DFT results

Within DFT (PBEsol), the band of the wag of H bonded to Ru and Si (the lower in wavenumber of 2 such; one mode per cell) at the reacting site before the step SiH3* → SiH2* + H* (earlier: SiH4 dissociates at its bond to H) on adsorbate-free Ru(0001) (computational cell 1.0 nm² in area) (remark: such values missed their lab check in r2SCAN+rVV10; other bonds also changed, which the equation doesn't show) is found to have a harmonic wavenumber of 320 1/cm.
the bond-breaking step N<sub>2</sub>O* → N<sub>2</sub>* + oxygen adatom on rhodium (111) with a preadsorbed PF<sub>3</sub> density of 3.0 nm⁻² (slab area 1.01 × 10⁻¹⁴ cm² per cell) was studied in RPBE//rev-vdW-DF2, where its E<sub>a</sub> from the adsorbed reactant equals 0.53 eV, its reverse activation barrier from the separately adsorbed products equals 2.77 eV, its E<sub>TS</sub> relative to the gas-phase reactant equals 0.52 eV and its transition-state destabilisation relative to the clean surface, both energies referenced to the gas (positive = less stable) equals 0.13 eV.
Within r²SCAN with HSE06 band edges, O on As's site in luzonite Ga3AlAs4 in P-43m (an ordered alloy, in the growth that favours it most, with chemical potentials relative to the elements of -5.28 eV for O and -0.9 eV for As) (remark: the defect may not keep this charge in a larger cell; not checked against measurements) is found to have an E<sub>f</sub>(q = -2, E<sub>F</sub> = E<sub>VBM</sub>) of 6.86 eV.
Lithium replacing zinc neighboring a zinc antisite on the gallium site (LiZn–ZnGa) in IGZO in P2/m (Ga and Zn ordered in rows, charge +1, spin 3/2, about C1 symmetry, nucleus: Zn with 5 O at 1.94 to 2.20 Å, part of the defect, 5.18 Å from the atom with the most spin) was studied in DD-PBE0 on HSE06 geometries (remark: the sign means little, as η is near 1), where its C<sub>Q</sub>(⁶⁷Zn) equals -16.9 MHz.
A Zn atom (with a share of the trapped electrons; neighbours O at 1.97, 2.00 and 2.00 Å; nearest metal Zn at 2.35 Å; 4.81 Å from the defect) at interstitial H (charge -1; as a hydroxyl; nearest metals Zn at 2.4 Å, Zn at 2.5 Å, Zn at 2.6 Å, Zn at 2.6 Å and Zn at 2.8 Å) in non-crystalline Ga-Zn oxide of metal composition Ga:Zn = 1:5 was studied in HSE06 ΔSCF on r²SCAN geometries (remark: not checked against measurements; a learned potential made the glass; it may ionize in a larger cell; metals trap two of the electrons, and in HSE06 such forms are almost never as stable as charge +1; includes a lasting rearrangement of the glass; without the cell's charged background, about 0.2 eV higher per unit of positive charge), where its E<sub>B</sub>(Zn 2p) − ⟨E<sub>B</sub>(Zn 2p, defect-free film)⟩ equals -0.42 eV.
Within PBE0-D3(BJ)/SMD//B3LYP-D4, the aqueous cleavage of the Ge-Ge bond of GeH2(GeH3)-GeH3 (a cluster model of germanium) by HF (1 further explicit water, etchant at 1 mol/L, direct path with no adduct) (remark: this method missed its lab check; ωB97M-V's barriers for Ge and SiGe are far above those from measured etch rates) is found to have a Gibbs free energy of activation ΔG‡ at 25 °C for the greatest climb from the reactants or any previously reached minimum of 199.4 kJ mol⁻¹ and a log₁₀(k<sub>TST</sub>/s⁻¹) per bond (25 °C, [etchant] = 1 M) of -22.1.
Within r²SCAN+rVV10//rev-vdW-DF2, CH<sub>3</sub>C(O)CHC(CH<sub>2</sub>)O on Al-terminated Ni<sub>2</sub>Al<sub>3</sub>(10-11) (remark: the same calculation in rev-vdW-DF2 missed its lab check) is found to have an energy of formation from CH<sub>4</sub>(g), H<sub>2</sub>O(g) and H<sub>2</sub>(g) of 2.32 eV.
H transfer from adsorbed CH<sub>3</sub>CHCH<sub>3</sub> to the Mo/Si-terminated tetragonal MoSi<sub>2</sub>(110) surface to give CH<sub>3</sub>CCH<sub>3</sub>* and H* was studied in harmonic transition-state theory on RPBE//rev-vdW-DF2, where its log10 k<sub>fwd</sub> (s⁻¹) at 200 °C equals 5.9, its log10 k<sub>fwd</sub> (s⁻¹) at 300 °C equals 7.2, its log10 k<sub>fwd</sub> (s⁻¹) at 400 °C equals 8.0 and its log₁₀(k_−1/s⁻¹), reverse step, per site with θ = 1 for each reacting adsorbate, T = 300 °C equals 8.7.
Within PBEsol on r²SCAN geometries, Fe migration by the vacancy mechanism in MoC in P-6m2 (on C's site, paired with a vacancy of C) (remark: not checked against measurements) is found to have a solute–vacancy binding enthalpy at 0 K (positive when the pair is bound) of 0.32 eV.
Phosphorus replacing nitrogen neighboring a lithium interstitial defect (P<sub>N</sub>–Li<sub>i</sub>) in gallium nitride (charge +1, atom: Ga with 3 N at 1.88 to 1.99 Å, 1 P at 2.22 Å and 1 Li at 2.34 Å, 2.2 Å from the defect) was studied in HSE06 ΔSCF on r²SCAN geometries (remark: such values missed their lab check, which had only other elements), where its Ga 2p core-level binding energy shift from the defect-free crystal equals 0.52 eV.
An O atom (bonded to 2 In and 1 Ga at 1.82 to 2.19 Å) in amorphous In-Ga-Zn-O (In:Ga:Zn = 3:1:1) (pristine structure from quench run 7) was studied in HSE06 on r²SCAN geometries (remark: such values missed their lab check; a learned potential made the glass), where its nuclear quadrupole coupling constant C_Q of ¹⁷O equals 3.98 MHz.
Within harmonic transition-state theory on r²SCAN+rVV10//rev-vdW-DF2, the reaction HfCpCl2* → HfCl2* + (Cp)* on Hf/N-terminated HfN(100) (remark: the same calculation in rev-vdW-DF2 missed its lab check on barriers; a much lower path may exist; DFT didn't follow the whole path) is found to have a log10 k<sub>fwd</sub> (s⁻¹) at 200 °C of -1.3, a log10 k<sub>fwd</sub> (s⁻¹) at 300 °C of 1.2, a log10 k<sub>fwd</sub> (s⁻¹) at 400 °C of 2.9 and a log₁₀(k_−1/s⁻¹), reverse step, per site with θ = 1 for each reacting adsorbate, T = 300 °C of 2.9.
Within rev-vdW-DF2, solid Fe(C5H3BrI)(C5H5) (C5H3BrI has SMILES Brc1c[cH-]cc1I) (molecular crystal, space group P212121, 4 formula units per primitive cell) (remark: this method missed its lab check on differences between like compounds; probably too high, as the crystal has no thermal expansion or disorder) is found to have a ΔS<sub>subl</sub> (T = 298 K, P = 1 bar) of 207 J/(mol K).
Within r²SCAN+rVV10, pyridine adsorbed on 4H-SiC(000-1), with one H on each top C atom (molecularly adsorbed at 1.02 per nm²) is found to have a closest nonbonded contact between adsorbate C and surface H of 2.73 Å.
GeH<sub>4</sub> + Al(CH<sub>3</sub>)<sub>2</sub>Cl → GeH<sub>3</sub>Cl + AlH(CH<sub>3</sub>)<sub>2</sub> (gas-phase ligand exchange) was studied in transition-state theory with Eckart tunneling on r²SCAN-D4//ωB97X-D3(BJ) (remark: not checked against measurements), where its log10 k<sub>HPL</sub> at 100 °C (k in cm³/molecule/s) equals -27.0, its log10 k<sub>HPL</sub> at 200 °C (k in cm³/molecule/s) equals -24.1, its log10 k<sub>HPL</sub> at 300 °C (k in cm³/molecule/s) equals -22.2 and its log10 k<sub>HPL</sub> at 400 °C (k in cm³/molecule/s) equals -20.8.
the aqueous cleavage of the B-O bond of B(OH)F-OSi(OH)3 (a cluster model of borosilicate glass) by HF (3 further explicit waters, etchant at 1 mol/L, associative path) was studied in ωB97M-V/SMD//B3LYP-D4 (remark: this method missed its lab check), where its ΔG of the reactant complex vs. separated reactants (25 °C) equals 14.6 kJ mol⁻¹ and its G(product complex) − G(separated reactants) at 25 °C equals -10.2 kJ mol⁻¹.
Chromium replacing titanium (CrTi) in antiferrodistortive strontium titanate (charge -1, spin 3/2, about C1 symmetry, nucleus: O with 1 Ti at 1.90 Å, 1 Cr at 1.97 Å and 3 Sr at 2.65 to 2.75 Å, 1.97 Å from the atom with the most spin, mean of 3 alike) was studied in hybrid DFT (HSE06) (remark: some of the distortion may be the host's own; its structure isn't quite that of the measured centre), where its a<sub>iso</sub>(¹⁷O) equals 2.98 MHz, its ¹⁷O dipolar hyperfine coupling T (A∥ = a<sub>iso</sub> + 2T) equals 1.05 MHz, its ¹⁷O quadrupole coupling constant equals -2.12 MHz, its EFG asymmetry parameter η equals 0.04, its spin density integrated over the atom's Voronoi cell equals 0.024 electrons and its site-projected net spin of s character (PAW sphere) equals -0.001 electrons.
Within RPBE + dilute-defect thermodynamics, Al<sub>6</sub>Re intermetallic in Cmcm (0.2 atomic percent excess aluminum) (remark: the same calculation in r2SCAN missed its lab check on diffusion in compounds; a lower path may exist; may not be converged with the cell's size) is found to have a total effective barrier to diffusion via V_Re in the a direction at 300 °C, formation and migration included of 4.00 eV.
dissociation of adsorbed Al(CH<sub>3</sub>)<sub>3</sub>I into adsorbed Al(CH<sub>3</sub>)<sub>2</sub>I and CH<sub>3</sub> on the (101) surface of θ-CuAl<sub>2</sub>, Al/Cu-terminated was studied in harmonic transition-state theory on RPBE//rev-vdW-DF2, where its log10 k<sub>fwd</sub> (s⁻¹) at 200 °C equals 5.3, its log10 k<sub>fwd</sub> (s⁻¹) at 300 °C equals 6.6 and its log10 k<sub>fwd</sub> (s⁻¹) at 400 °C equals 7.5.
H-terminated diamond(100)-(2×1), one H per dimer atom, after adsorption of 4.0 HCl per nm² (periodic surface cell, 1.01 nm² in area) was studied in HSE06//r²SCAN+rVV10 (remark: a rebuilt layer, which a real surface needn't reach; r2SCAN+rVV10 missed its lab check on level shifts), where its energy of the highest occupied electronic state in the slab's upper half, with the vacuum level at zero equals -5.62 eV and its local LUMO energy in the slab's upper half (vacuum level as zero) equals -1.15 eV.
An O atom (bonded to 2 Si at 1.65 to 1.66 Å with an angle of 142°; 2.1 Å from the defect's centre; 0.1 Å into the Si0.75Ge0.25 from the Si0.75Ge0.25/SiO2 interface at the channel's upper face) at a Si dangling bond (backed by one Ge, one O and one Si) with added F (charge 0; 0.2 Å into the Si0.75Ge0.25 from the Si0.75Ge0.25/SiO2 interface at the channel's upper face) in a stack of HfO2/SiO2 on Si0.75Ge0.25(001) strained to Si was studied in HSE06 ΔSCF (remark: atoms' shifts narrowly missed their lab check; one small model of the interface; the alloy is an ordered stand-in), where its change in the same atom's O 1s binding energy on introducing the defect equals 0.18 eV.
Within r²SCAN on r²SCAN+rVV10 geometries, a C atom (in a molecule with no bond to the surface; bonded to 2 H, N and C; one of 4 alike) of intact adsorbed SiH2(NEt2)2 on hydroxylated α-Al<sub>2</sub>O<sub>3</sub>(0001) (15.3 bridging OH/nm²) (areal coverage of 0.73 per square nanometer) is found to have a ground-state q<sub>Bader</sub>(C) of 0.38 e, a q<sub>Bader</sub>(C) with the core hole (hole charge included) of -0.75 e, a gain in QTAIM electron population of the adsorbate due to the core hole (exaggerates the charge transfer) of 0.06 and an initial-state C 1s CLS range over like atoms (max − min) of 0.08 eV.
Within DFT (PBEsol), a single B adatom on the Zn(0001) surface (remark: the same calculation in r2SCAN+rVV10 missed its lab check on barriers; the adatom is metastable, as it's lower once it enters or rearranges the surface; the adatom is partly embedded, or the surface buckles under it) is found to have an E<sub>d</sub> (hopping, easiest direction) of 0.332 eV.
GaAs (F-43m) with Al on 1.56% of the Ga sites (3.4×10²⁰ cm⁻³) (periodic array of neutral dopants, at the undoped r2SCAN lattice, site symmetry -43m) was studied in DFT (r2SCAN) (remark: not checked against measurements), where its avg. NN bond length at the Al atom equals 2.452 Å, its displacement of the Al atom from its ideal lattice site equals 0.00 Å and its avg. NN bond length of the replaced host atom (undoped) equals 2.454 Å.